Calculated properties

Q: What does PBEsol on HSE06 geometries give for lanthanum-site cobalt in hexagonal La2O3 (P-3m1) (charge 0, spin 2, about Cs symmetry, nucleus: La with 7 O at 2.37 to 2.83 Å, 3.95 Å from the atom with the most spin, mean of 2 alike) (remark: hardly checked against measurements for such a metal; the isotropic part lacks core polarization)?
A: The ¹³⁹La isotropic hyperfine coupling constant is 5.95 MHz and the ¹³⁹La dipolar hyperfine term A_dip (A∥ = A_iso + 2A_dip) is 0.94 MHz.

Task: estimate the r2SCAN + T-matrix result for arsenic-site fluorine in zinc-blende GaAs (neutral, F relaxed off the site, like an interstitial beside a vacancy) (remark: not checked against measurements).
Answer: first (lowest) phonon-scattering resonance frequency, from phase shifts, whether sharp or broad 1.8 THz

Task: estimate the DD-r2SCAN result for a defect pair of oxygen-site sulfur and an oxygen vacancy in m-HfO2 (on the O site with 3 Hf neighbours at a mean 2.08 Å and the O site with 3 Hf neighbours at a mean 2.08 Å, net spin 0 μB at charge +2 and 1 μB at charge +1, in a metastable form at charge +1) (remark: it has rearranged away from the named sites; from an extrapolated curve; such barriers missed their lab check, and real ones can be far lower).
Answer: E_b,n (classical, CC diagram, q = +2 before capture) 0.20 eV

Q: What does PBE0-D3(BJ) on r2SCAN+rVV10 geometries give for the reaction Sn-O + H2O → Sn-OH + H-O of one molecule with one Sn-O bond in amorphous SnO2 (at one 1.93 Å bond picked for a low transition state, with the attacked Sn bonded to 5 O, and the leaving O to 2 Sn at an angle of 128° to the bond) (remark: a learned potential made the glass; the attacked bond doesn't fully break)?
A: The theoretical band gap E_g at Γ for the transition structure is 3.11 eV and the theoretical cell bandgap at the Γ point after the reaction is 2.97 eV.

Task: estimate the LAK on r2SCAN geometries result for GaSb (F-43m) at 6.25% Si occupancy of the Ga site (1.1×10²¹ Si atoms per cm³) (periodic array of neutral dopants, at the undoped r2SCAN+rVV10 lattice, no spin-orbit coupling) (remark: not checked against measurements).
Answer: number of free electrons per dopant atom 1

Task: estimate the DD-PBE0 on HSE06 geometries result for a defect pair of aluminum-site calcium and an oxygen vacancy in corundum (Al2O3) (charge 0, spin 1/2, about C1 symmetry, nucleus: Ca with 5 O at 2.09 to 2.44 Å, part of the defect, 3.03 Å from the atom with the most spin) (remark: the isotropic part lacks core polarization).
Answer: isotropic ⁴³Ca hyperfine coupling a -79.1 MHz and anisotropic ⁴³Ca hyperfine constant b (A∥ = a + 2b) -7.35 MHz

Task: estimate the RPBE result for diffusion of the Mo self-interstitial along the coincidence interface of tetragonal MoSi2(110) with Ta-terminated WC-type TaN(0001) (matched at 4:9 surface cells, rotated by 0.1°, TaN strained by 2.8% and 2.5%) (remark: the same calculation in r2SCAN missed its lab check; an idealized interface; may depend on the cell's width; the defect's lowest form includes an antisite, and might come apart).
Answer: defect segregation energy with respect to bulk MoSi2 (negative = bound) -3.33 eV

Q: What does r2SCAN+rVV10 give for 4H-SiC(0001) (top Si atoms each bonded to one H) after replacing 6.1 H/nm² with Cl (0.98 nm² cell) (remark: on the hexagonally stacked one of this polytype's two terraces; this method missed its lab check on level shifts)?
A: The vacuum level shift relative to the unmodified surface, referenced to the electrostatic potential deep in the slab is 0.64 eV.

Task: estimate the hybrid DFT (HSE06) result for a defect pair of gallium-site manganese and nitrogen-site sulfur in wurtzite GaN (charge +1, spin 2, about Cs symmetry, nucleus: Ga with 4 N at 1.93 to 1.96 Å, 3.28 Å from the atom with the most spin, mean of 2 alike) (remark: the isotropic part lacks core polarization).
Answer: A_iso(⁶⁹Ga) 17.1 MHz and anisotropic part (A∥ − a_iso)/2 of the ⁶⁹Ga hyperfine interaction 1.11 MHz

Q: What does DD-r2SCAN give for Al on Si's site next to S on O's site in α-quartz SiO2 (P3221) (in its lowest form at each charge) (remark: the supercell may bias an open shell's anisotropy; not checked against measurements)?
A: The lowest eigenvalue of the elastic dipole tensor in charge state 0 (positive for lattice expansion) is 1.5 eV, the intermediate eigenvalue of the elastic dipole tensor in charge state 0 (positive for lattice expansion) is 4.8 eV and the elastic dipole tensor, max. principal value (q = 0, > 0 for expansion) is 9.5 eV.

Q: What does optB88-vdW//rev-vdW-DF2 give for the reaction 13/5 Ti5Si3(s) + SiH4(g) → 11/5 Ti5Si4(s) + 2 TiH2(s) (remark: not checked against measurements)?
A: The E_elec(products) − E_elec(reactants) is -3.02 eV, the thermodynamic driving force as ΔG of reaction at 200 °C, each gas at 1 bar is -1.95 eV, the thermodynamic driving force as ΔG of reaction at 300 °C, each gas at 1 bar is -1.75 eV and the thermodynamic driving force as ΔG of reaction at 400 °C, each gas at 1 bar is -1.54 eV.

Task: estimate the r2SCAN+rVV10 on r2SCAN geometries result for an additional ruthenium atom in the amorphous Y2O3 matrix (mean over cells' lowest sites) (remark: not checked against measurements; a learned potential made the glass; charge or spin leaves the guest in some cells).
Answer: transition level ε(0/−) measured from the VBM 3.68 eV

Task: estimate the DFT (r2SCAN) result for grain boundary diffusion of Ti in bcc W along the Σ3(111)[1-10] symmetric tilt boundary (remark: this method missed its lab check).
Answer: activation enthalpy of diffusion in the [1-10] direction, including any defect formation enthalpy 2.54 eV, activation enthalpy of diffusion in the [11-2] direction, including any defect formation enthalpy 2.54 eV, activation energy difference relative to bulk diffusion, along the easiest direction -3.03 eV and ΔQ + E_seg for the direction of lowest activation energy, with ΔQ = Q_gb − Q_bulk -2.96 eV

Task: estimate the DFT-LDA result for an antiparallel two-layer stack with the lower GaSe layer on AbbA sites and the upper CdCl2 layer on CbA sites (sites lettered from the bottom, anions in capitals, strained to a common lattice) (remark: not checked against measurements).
Answer: valence band edge referenced to the upper vacuum level -5.881 eV and E_C − E_vac,top -4.106 eV

Q: What does DFT (r2SCAN) give for a Zn atom (bonded to 5 O; 3.68 Å from the defect) at an O vacancy holding one H (charge +1; as H on metal; the missing O was bonded to 2 In, 1 Ga and 1 Zn; nearest metals In at 2.0 Å, Zn at 2.1 Å, In at 2.4 Å, Ga at 3.0 Å and Ga at 3.3 Å) in amorphous In-Ga-Zn-O (In:Ga:Zn = 1:3:2) (remark: such values missed their lab check; a learned potential made the glass)?
A: The ⁶⁷Zn quadrupole coupling constant (C_Q) is 26.9 MHz and the asymmetry parameter of the nuclear quadrupole interaction is 0.26.

Q: What does r2SCAN+rVV10 give for the reaction GaCl3(THF)* + 3 H* (on O) → Ga vacancy holding 3 H + GaCl3(THF)(g) at a top Ga atom (originally bonded to 3 O) on clean (010) facet of β-Ga2O3 (1.37 nm² cell) (remark: not checked against measurements; a state may be metastable; the surface is metastable, as it has a lower form)?
A: The energy cost of releasing the etch product from the surface into the gas phase is 3.10 eV.

Task: estimate the DD-RSH-CAM result for carbon at an interstitial site in Bi3 Sb1 Te6 (R-3m) (an ordered alloy) (remark: a lower state may be missing; spin-orbit coupling matters here, and is left out; this method missed its lab check).
Answer: transition level ε(+/2−) measured from the VBM 0.13 eV and transition level ε(+/2−) measured down from the CBM 0.44 eV

Task: estimate the ωB97X-D3(BJ) result for the reactant complex of the gas-phase abstraction Pt(CH3)2(cod) + O → Pt(cyclo[CH2CH2CHCHCH2CHCHCH])(CH3)2 + OH (triplet; cod: 1,5-cyclooctadiene).
Answer: distance between the C and H atoms whose bond is broken in the reaction 1.10 angstrom, C–H Mayer BO (bond cleaved in the reaction) 0.92, d(O–H) for the bond formed by the reaction 2.50 angstrom and MBO of the O–H bond that forms in the reaction 0.00

Task: estimate the rev-vdW-DF2 result for the band of the Mo-Cl stretch of Cl bonded to Mo (one mode per cell) at the reacting site before the step MoO2Cl* → MoO2* + Cl* (earlier: MoO2Cl2 dissociates at its bond to Cl) on adsorbate-free Ge(100) with tilted dimers in a p(2×2) arrangement (1.3 nm² cell) (remark: not checked against measurements).
Answer: I_IR per cell (E ⊥ surface) 39 km/mol

Q: What does r2SCAN+rVV10 give for Ag_2 on clean C54 TiSi2(001) (lowest form found, including any reaction with the surface) (remark: this method missed its lab check; may include a change of the surface itself; it reacts with the surface, and a lower structure may well be missing; the thin slab distorts; the surface is metastable, as it has a lower form)?
A: The E_b/n relative to isolated adatoms (positive = attractive) is -0.33 eV, the energy per atom relative to the bulk metal is 0.38 eV and the average binding energy per atom of the supported cluster, free-atom reference (positive = bound) is 2.79 eV.

Task: estimate the DFT (r2SCAN) result for iron hopping between interstitial positions in Ta (P4_2/mnm) (remark: this method missed its lab check).
Answer: highest saddle-point energy relative to the substitutional solute 3.02 eV

Q: What does DFT (r2SCAN) give for a defect pair of oxygen-site sulfur and a zinc vacancy in wurtzite ZnO (P6_3mc) (charge -2, Cs symmetry, further mode above the host's phonon bands: the 2nd highest of 3, largest on an O with 3 Zn as neighbours)?
A: The vibrational frequency in the harmonic approximation is 634 1/cm.

Task: estimate the G0W0@ωB97X-D3(BJ)//ωB97X-D3(BJ) result for gaseous WFCl4 (name: tetrachlorofluorotungsten) (remark: not checked against measurements).
Answer: negative of the energy of occupied level 13 relative to vacuum, counted from the highest, degenerate levels grouped 16.9 eV, negative of the energy of occupied level 14 relative to vacuum, counted from the highest, degenerate levels grouped 17.8 eV, negative of the energy of occupied level 15 relative to vacuum, counted from the highest, degenerate levels grouped 24.9 eV, negative of the energy of occupied level 16 relative to vacuum, counted from the highest, degenerate levels grouped 25.9 eV and negative of the energy of occupied level 17 relative to vacuum, counted from the highest, degenerate levels grouped 37.3 eV

Q: What does HSE06-D3(BJ)//r2SCAN+rVV10 give for the ligand transfer F* + AlCl(CH3)2 → CH3* + AlFCl(CH3), which hands CH3 to the added Zn atom (originally bonded to 5 F) on (110) ZnF2 with one additional ZnF2 unit (1.65 nm² cell) (remark: r2SCAN+rVV10 missed its lab check on barriers; a higher saddle may lie on the way; a more strongly bound state lies off this path; a surface atom is also pulled from its site)?
A: The max_(i<j) (E_j − E_i) along the reaction path, including desorption is 1.97 eV.

Q: What does RPBE//rev-vdW-DF2 give for HBr* decomposition into Br* + H* on aluminum/scandium-terminated Al3Sc(111) with 8.6 Br per nm² already adsorbed (1.16 nm² cell) (remark: not checked against measurements)?
A: The reaction energy with each species adsorbed separately is 0.24 eV.

Task: estimate the r2SCAN+rVV10//rev-vdW-DF2 result for the reaction Hf(NH3)Cp2Cl* → Hf(NH2)Cp2Cl* + H* on Hf/N-terminated HfN(100) (remark: the same calculation in rev-vdW-DF2 missed its lab check).
Answer: E_TS − E_IS, with the adsorbed reactant as initial state 0.84 eV

Task: estimate the PBE0-D3(BJ)/SMD//B3LYP-D4 result for Ge–O bond cleavage in Ge(OH)3-OSiH3 (a cluster model of SiGe oxide) by HF in aqueous solution (2 further explicit waters, etchant at 1 mol/L, associative path) (remark: this method missed its lab check).
Answer: complexation free energy at 25 °C (reactant complex minus separated reactants) 20.3 kJ/mol, first transition-state free energy with respect to infinitely separated reactants (germanium–fluorine bond formation and hydrogen transfer, 25 °C) 36.6 kJ/mol, G_rel of the 1st intermediate (adduct, T = 25 °C, referenced to separated reactants) 30.7 kJ/mol, ΔG(IM2) relative to isolated reactants (adduct, T = 25 °C) 26.2 kJ/mol, ΔG(separated reactants → Ge-O cleavage TS3) at 25 °C 31.1 kJ/mol and product-complex free energy at 25 °C, referenced to the free reactants 20.0 kJ/mol

Q: What does hybrid DFT (HSE06) give for a phosphorus vacancy in zinc-blende GaP (net spin 0 μB at charge -1 and 1 μB at charge -2) (remark: one charge is never the lowest (negative U))?
A: The offset ΔQ of the potential energy curve minima for charge states -1 and -2 is 3.44 amu^½ Å and the max. atomic displacement, -1/-2 is 0.20 angstrom.

Task: estimate the DFT (r2SCAN) result for an O atom (bonded to 4 In; 3.17 Å from the defect) at interstitial H (charge +1; as a hydroxyl; nearest metals Zn at 2.5 Å, In at 2.6 Å, In at 2.6 Å, In at 3.3 Å and Zn at 3.4 Å) in amorphous In-Ga-Zn-O (In:Ga:Zn = 4:1:1) (remark: not checked against measurements; a learned potential made the glass; without the cell's charged background, about 0.2 eV higher per unit of positive charge; with the core hole its sign may differ).
Answer: initial-state chemical shift of the O 1s binding energy from its mean in the defect-free film 0.12 eV and defect-induced initial-state shift in the O 1s binding energy of the same atom -0.04 eV

Task: estimate the hybrid DFT (HSE06) result for manganese atom replacing platinum in a free-standing 1T-PtSe2 monolayer (remark: such values missed their lab check).
Answer: transition level ε(0/−) measured from the VBM 1.38 eV, transition level ε(0/−) measured down from the CBM 0.60 eV, charge-state transition energy E(0/-1) on the absolute vacuum scale -4.76 eV, transition level ε(−/2−) measured from the VBM 2.31 eV, transition level ε(−/2−) measured down from the CBM -0.33 eV and charge-state transition energy E(-1/-2) on the absolute vacuum scale -3.82 eV

Task: estimate the PBEsol on HSE06 geometries result for S on Si's site in zinc-blende SiGe (F-43m) (an ordered alloy, charge +1, spin 1/2, about Td symmetry, nucleus: Ge with 4 Si at 2.40 Å, 7.75 Å from the atom with the most spin, mean of 12 alike) (remark: the isotropic part lacks core polarization).
Answer: a_iso(⁷³Ge) -2.21 MHz and b(⁷³Ge) (hyperfine tensor with A∥ = a + 2b) -0.10 MHz

Q: What does G0W0@ωB97X-D3(BJ)//ωB97X-D3(BJ) give for gaseous AlH(nBu) (name: butylhydridoaluminium) (remark: not checked against measurements)?
A: The negative of the energy of occupied level 1 relative to vacuum, counted from the highest, degenerate levels grouped is 7.3 eV, the negative of the energy of occupied level 2 relative to vacuum, counted from the highest, degenerate levels grouped is 9.7 eV, the negative of the energy of occupied level 3 relative to vacuum, counted from the highest, degenerate levels grouped is 10.1 eV, the negative of the energy of occupied level 4 relative to vacuum, counted from the highest, degenerate levels grouped is 11.9 eV, the negative of the energy of occupied level 5 relative to vacuum, counted from the highest, degenerate levels grouped is 11.9 eV and the negative of the energy of occupied level 6 relative to vacuum, counted from the highest, degenerate levels grouped is 12.0 eV.